{"compound": "CH₂CO on the (321) surface of molybdenum", "method": "detailed balance with unit sticking on rev-vdW-DF2", "remark": "this method missed its lab check on binding energies", "log10 k_des (s⁻¹) at 200 °C": -13.7, "log10 k_des (s⁻¹) at 300 °C": -8.2, "log10 k_des (s⁻¹) at 400 °C": -4.3}
{"compound": "CH3C(CH3)C(CH3)CH3 adsorbed on Ru(10-11)", "method": "detailed balance with unit sticking on rev-vdW-DF2", "remark": "this method missed its lab check on binding energies", "log10 k_des (s⁻¹) at 200 °C": 2.8, "log10 k_des (s⁻¹) at 300 °C": 5.6, "log10 k_des (s⁻¹) at 400 °C": 7.5}
{"compound": "CH₃CH₂CHCH₂ on the (111) surface of iridium", "method": "detailed balance with unit sticking on r²SCAN+rVV10//rev-vdW-DF2", "remark": "the same calculation in rev-vdW-DF2 missed its lab check on binding energies", "log10 k_des (s⁻¹) at 200 °C": 0.5, "log10 k_des (s⁻¹) at 300 °C": 3.5, "log10 k_des (s⁻¹) at 400 °C": 5.6}
{"compound": "surface-bound Si₂H₆ on silicon-terminated tetragonal MoSi₂(112)", "method": "detailed balance with unit sticking on r²SCAN+rVV10//rev-vdW-DF2", "remark": "the same calculation in rev-vdW-DF2 missed its lab check on binding energies", "log10 k_des (s⁻¹) at 200 °C": 11.6, "log10 k_des (s⁻¹) at 300 °C": 12.1, "log10 k_des (s⁻¹) at 400 °C": 12.4}
{"compound": "SiCl₂* on NiSi(010) (Ni/Si termination, cell with b < a < c)", "method": "detailed balance with unit sticking on optB88-vdW//rev-vdW-DF2", "remark": "the same calculation in rev-vdW-DF2 missed its lab check on binding energies", "log10 k_des (s⁻¹) at 200 °C": -9.6, "log10 k_des (s⁻¹) at 300 °C": -4.9, "log10 k_des (s⁻¹) at 400 °C": -1.7}
{"compound": "CH₂CHCHCH₂ on the (211) surface of rhodium", "method": "detailed balance with unit sticking on rev-vdW-DF2", "remark": "this method missed its lab check on binding energies", "log10 k_des (s⁻¹) at 200 °C": -12.6, "log10 k_des (s⁻¹) at 300 °C": -7.4, "log10 k_des (s⁻¹) at 400 °C": -3.7}